r2SCAN+D3(BJ) predicts that C₄H₁₀N₂S₄ (P2₁/c) (+4.5% shear strain between [010] and [001]) has a calculated smallest direct gap of 0.819 eV.
HSE06+D3 gives C₁₈H₁₀Cl₂N₂ (P2₁/c) a calculated smallest direct gap of 3.014 eV and a hole mass (harmonic mean over directions) of 3.442 m_e.
r2SCAN meta-GGA gives rocksaline MgMoN₂ a calculated smallest direct gap of 1.771 eV.
GW (G₀W₀@r2SCAN) gives Ag₂ZrCl₆ (R3̄) a calculated smallest direct gap of 4.724 eV.
HSE06 hybrid DFT gives In₂AlP₂As (Cm) (on the lattice of In2GaP2As) a calculated smallest direct gap of 1.685 eV.
HSE06+D3 predicts that Zr₅SSe₉ (P3m1) (at 3 GPa) has a calculated smallest direct gap of 1.424 eV.
MS2 gives InGa₄P₄Sb (Imm2) a calculated smallest direct gap of 0.412 eV.
HSE06 hybrid DFT predicts that LiSeAsS (Cm) (+1% biaxial strain in the (100) plane) has a calculated smallest direct gap of 1.002 eV and a median energy of the optical transitions of 1.726 eV.
HSE06+D3(BJ) gives AuCl3 (P21/c) a calculated smallest direct gap of 2.519 eV and a median energy of the optical transitions of 6.011 eV.
HISS gives CuInTe₂ (Pmn2₁) (+1.5% biaxial strain in the (001) plane) a calculated smallest direct gap of 0.766 eV, an energy relative to the unstrained cell of 2.416 meV/atom and a mean in-plane stress, positive in tension of 0.853 GPa. When unstrained CuInTe2 (chalcopyrite, I-42d) is measured, the band gap is 0.95 eV (298 K).
HLE17 predicts that CdZrN2 (I41/amd) (+1% uniaxial strain along [001]) has a calculated smallest direct gap of 1.912 eV.
B3LYP gives C₂H₄S₂ (Pna2₁) (+1.5% shear strain between [010] and [100]) (remark: doubtful: the cell may not be fully relaxed) a calculated smallest direct gap of 3.678 eV.
sX-LDA predicts that ScPb₂TaO₆ (P4/mbm) (-3% uniaxial strain along [100]) has a calculated smallest direct gap of 2.371 eV.
PBE0 gives Bi₆Se₄S₂Te₃ (P1̄) a calculated smallest direct gap of 2.259 eV.
HSE06 hybrid DFT predicts that Ba₂ZnSeO₆ (Fm3̄m) (+2.4% uniaxial strain along [001], other dimensions held) has a calculated smallest direct gap of 1.227 eV, an energy relative to the unstrained cell of 2.860 meV/atom and a uniaxial stress, positive in tension of 3.277 GPa.
r2SCAN meta-GGA predicts that ZnSnCl₆ (R3̄) has a calculated smallest direct gap of 2.394 eV.
HSE06 hybrid DFT gives Cs2SiF6 (Fm-3m) a calculated smallest direct gap of 9.354 eV.
LC-ωPBE gives Cu₃N (Pm3̄m) (+0.8% biaxial strain in the (110) plane) a calculated smallest direct gap of 5.754 eV. Experiment gives Cu3N (Pm-3m) a smallest direct gap of 2.15 eV (film, deposited in pure N2 at 5.0 Pa, Tauc plot).
TASK predicts that TlGaSeTe (R3m) has a calculated smallest direct gap of 0.175 eV.
evGW0@r2SCAN gives Ga₂Se₂Te (I4₁md) a calculated smallest direct gap of 3.220 eV.
HSEsol gives a free-standing 2D crystal of Pb₂SSe (+0.8% biaxial strain in its plane) a calculated smallest direct gap of 1.874 eV.
MN12-SX predicts that CTe2 (P42/mnm) (at 2 GPa) has a calculated smallest direct gap of 1.761 eV.
HSE06 hybrid DFT gives Pb₂CaB₂Se₆ (C2/m) a calculated smallest direct gap of 1.870 eV and a hole mass (harmonic mean over directions) of 0.755 m_e.
mBJ gives BaCa₃S₄ (Cmmm) a calculated smallest direct gap of 3.286 eV.